Task: estimate the r2SCAN result for neutral Nb on the Zr site (NbZr) (site 1 of 3) in tetragonal Zr3Nb3C2N4 [P4mm] (48-atom cell, from the pure elements).
Answer: formation energy 1.6 eV

Task: estimate the PBEsol+D3 result for a rhombohedral cesium calcium iodide(10-10) slab [R-3c] (10.0 Å film) (remark: doubtful: it includes the strain energy of another functional's geometry).
Answer: surface formation energy 0.3 J m⁻²

Q: What does HSE06+D3 give for an ultrathin sheet of monoclinic Sb2OSSe [C2/m] (2 layers)?
A: The nearest-neighbor distance averaged over all atoms is 2.295 Å, the vertical height h between the lowest and highest atoms is 9.100 Å and the average spacing between adjacent layers is 5.508 Å.

Task: estimate the r²SCAN+SOC result for the neutral B vacancy (VB) (site 3 of 4) in orthorhombic GaB4P4Sb [Imm2] (50-atom cell, from the pure elements) (remark: doubtful: it includes the strain energy of another functional's geometry).
Answer: formation energy 3.1 eV

Task: estimate the r²SCAN+rVV10 result for tetragonal NdRu2Ge2 [I4/mmm] (remark: doubtful: it includes the strain energy of another functional's geometry).
Answer: formation energy -0.7 eV/atom

Q: What does WC give for rhombohedral YGaSe2 [R-3m]?
A: The hole effective mass (harmonic mean over directions) is 0.209 mₑ.

Q: What does MACE-MPA-0 (machine-learned potential) give for zinc-blende SnGe?
A: The cell volume per atom is 28 A^3/atom.

Q: What does r²SCAN+SOC give for Bi substituting for Si (BiSi) (4-fold site) in orthorhombic Y2Ni4AlSi3 [C222] (1 in 9)?
A: The average DOS within approximately ±0.4 eV of the Fermi level is 0.552 states/eV per atom.

Q: What does HSE06 give for an orthorhombic Hf2CrN3(001) slab [Immm] (4.6 Å film) (remark: doubtful: it includes the strain energy of another functional's geometry)?
A: The surface formation energy is 3.1 J m⁻².

Task: estimate the HISS result for the neutral Pt vacancy (VPt) (site 1 of 4) in tetragonal TaPt9Ga2 [P4/mmm] (24-atom cell).
Answer: average DOS within approximately ±0.4 eV of the Fermi level 0.327 states/eV per atom

Task: estimate the MS1 result for a tetragonal Sr4Au2N(100) slab [I4/mmm] (7.6 Å film).
Answer: theoretical VBM–CBM gap 0.0 eV

Task: estimate the HSE06 result for the neutral Ta vacancy (VTa) in tetragonal ZrTi2TaGe2 [P4mm] (24-atom cell, from the pure elements) (remark: doubtful: it includes the strain energy of another functional's geometry).
Answer: formation energy 3.1 eV